First-principles data

We ran r²SCAN+rVV10 shifted to the HSE06 gap on Cs2PdI2Br4 in I4/mmm and found that its index of refraction n for 589 nm light is 2.30.
When KNiScS3 in P2_1/m is calculated with r²SCAN shifted to the HSE06 gap, the index of refraction n for 589 nm light is 2.10.
When TbVO3 in P2_1/c is calculated with r²SCAN+U shifted to the HSE06 gap, the b-axis refractive index at 589 nm is 2.18, the refractive index at 589 nm at 3° to the c axis is 2.19 and the 589 nm index of refraction with vibration direction approximately normal to (100) is 2.37.
We ran r²SCAN+rVV10 shifted to the HSE06 gap on Ra2Te3 in P-1 and found that its index of refraction n for 589 nm light is 3.82.
When Sr2ErNpN4 in P2/m is calculated with r²SCAN shifted to the HSE06 gap, the refractive index at 589 nm at 31° to the c axis is 2.63, the b-axis refractive index at 589 nm is 2.80 and the 589 nm refractive index along an indicatrix axis inclined at 13° to a is 2.83.